First-principles data

compound & space group & system & method & remark & result \\
\hline
the reaction WCl5* + H* → WCl4* + HCl* on W(110) & - & - & harmonic transition-state theory on optB88-vdW//rev-vdW-DF2 & the same calculation in rev-vdW-DF2 missed its lab check on barriers; the barrier may be far too high, as the path may not begin at the reactant's lowest pose; only an estimate, as no saddle converged & log10 of the forward rate constant in site⁻¹ s⁻¹ at 200 °C and unit coverages -9.0; log10 of the forward rate constant in site⁻¹ s⁻¹ at 300 °C and unit coverages -4.7; log10 of the forward rate constant in site⁻¹ s⁻¹ at 400 °C and unit coverages -1.6; log10 of the reverse rate constant in s⁻¹ at 300 °C, per site at unit coverages 7.0 \\
a bilayer of MoSSe (Se-Mo-S from the bottom) on MoSSe (S-Mo-Se from the bottom) in AbA BcB stacking & - & sites lettered from the bottom, anions in capitals, in an applied vertical field D/ε0, positive upward, atoms held fixed, steps are vacuum above minus below, without the applied field's own drop & LDA & not checked against measurements & electrostatic potential step Δφ at -2 V/nm -2211.6 mV; electrostatic potential step Δφ at -1 V/nm -1131.1 mV; electrostatic potential step Δφ at -0.4 V/nm -482.9 mV; electrostatic potential step Δφ at 0 V/nm -50.6 mV; electrostatic potential step Δφ at 0.4 V/nm 381.6 mV; electrostatic potential step Δφ at 1 V/nm 1029.7 mV \\
an isolated pair of neutral He and Cs atoms & - & lowest electronic state found, head-on collision, by centre-of-mass energy & scalar-relativistic MP2 & not checked against measurements & r_min at 1000 eV 0.2943 Å; r_min at 3000 eV 0.1701 Å \\
gaseous Rh(N2) & - & name: (dinitrogen)rhodium & r2SCAN-D4//ωB97X-D3(BJ) & not checked against measurements & vertical ionization energy 7.54 eV; adiabatic ionisation energy 7.57 eV; vertical EA 0.95 eV; adiabatic electron affinity 1.22 eV; vertical detachment energy of the anion 1.21 eV \\
amorphous In-Ga-O with In:Ga = 3:1 & - & Ga atom (bonded to 5 O at 1.87 to 2.26 Å), defect-free, quenched sample 1 & r²SCAN & such values missed their lab check; a learned potential made the glass & ⁷¹Ga NMR quadrupolar coupling parameter C_Q -7.2 MHz; EFG asymmetry parameter η 0.57 \\
Mg in place of Hf at the 180° domain wall on (010) in polar orthorhombic (Pca21) Hf0.5Zr0.5O2 & - & with the tetragonal pattern reversed and the polar layers in register, which is locally Pbca, cations ordered in planes that alternate along c, charge -2, defect at (0, 0, 0) of the non-polar parent's cell, one defect per 53 Å² of wall & r2SCAN on r2SCAN+rVV10 geometries & not checked against measurements; uncorrected for its images' field, which can attract the wall & domain-wall binding energy of the defect (positive = bound) 0.040 eV; magnitude of the defect energy difference between the two domains 0.001 eV \\
monoclinic HfO2 & P2_1/c & Si at the Hf position, neutral, Si relaxed off the site & HSE06 & - & interatomic distance between Si and the closest of the oxygen atoms neighboring it or its unrelaxed position 1.64 Å; stretching constant k(Si–O) for the nearest O among atoms neighboring Si or its starting site 20.2 eV/Å²; Si–O distance for the 2nd nearest O atom among the neighbors of Si and of its initial site 1.66 Å; Si–O stretching force constant for the 2nd nearest O atom among the neighbors of Si and of its initial site 18.1 eV/Å²; Si–O distance for the 3rd nearest O atom among the neighbors of Si and of its initial site 1.70 Å; Si–O stretching force constant for the 3rd nearest O among the neighbors of Si and of its initial site 13.1 eV/Å² \\
Co interstitial impurity inside a free-standing octahedral (1T) SnS2 monolayer & - & - & HSE06 & a further charge may be stable & most positive thermodynamically stable charge 2 e; lowest thermodynamically stable charge state 0.00 e \\
inward transport of sulfur atoms at the (111)-oriented rhodium surface & - & 1.8 S atoms/nm², from its most stable site up to 2.15 Å deep to that 2.15 to 4.3 Å deep & rev-vdW-DF2 + harmonic transition-state theory & not checked against measurements; a host atom moved far off its site; rough, as the saddle is mainly a motion of other atoms; the saddle leads to a state with a displaced host atom & decimal logarithm of the rate constant k in reciprocal seconds at 200 °C -17.4; decimal logarithm of the rate constant k in reciprocal seconds at 300 °C -12.1; decimal logarithm of the rate constant k in reciprocal seconds at 400 °C -8.4 \\
InGaZnO4 in the amorphous phase & - & In atom (neighbours O at 2.13, 2.17, 2.20 and 2.32 Å; nearest metal Zn at 2.97 Å; 2.26 Å from the defect) with the most spin in its sphere at an O vacancy (charge +1; the missing O was bonded to 2 In, 1 Ga and 1 Zn; nearest metals Zn at 2.2 Å, In at 2.3 Å, In at 2.3 Å, Ga at 2.5 Å and Zn at 3.3 Å) & HSE06 on r2SCAN geometries & a learned potential made the glass; the structure isn't a minimum in HSE06; it may ionize in a larger cell; this form is never the stable one in HSE06 & integrated s spin density within the atom's PAW sphere 0.179 electrons; atomic p spin population (PAW sphere) 0.076 electrons; atomic d spin population ρd within the PAW radius 0.003 electrons \\
diamond (C) & - & substitutional N, charge 0, spin 1/2, about C3v symmetry, nucleus: N with 3 C at 1.47 Å, part of the defect, 2.04 Å from the atom with the most spin & r2SCAN on HSE06 geometries & - & quadrupolar coupling constant CQ for nitrogen-14 -5.75 MHz; ∫(ρ↑ − ρ↓) dV over the atom's Voronoi cell 0.174 electrons \\
bixbyite In2O3 & Ia-3 & complex formed by Mg at the In position and an In-site vacancy, charge -1, spin 1/2, on the In site with 6 O at a mean 2.18 Å and the In site with 6 O at a mean 2.19 Å, about C1 symmetry, nucleus: Mg with 5 O at 2.05 to 2.15 Å, part of the defect, 2.52 Å from the atom with the most spin & HSE06 & - & e²qQ/h for ²⁵Mg 8.02 MHz; EFG asymmetry parameter η 0.40; ∫(ρ↑ − ρ↓) dV over the atom's Voronoi cell 0.000 electrons \\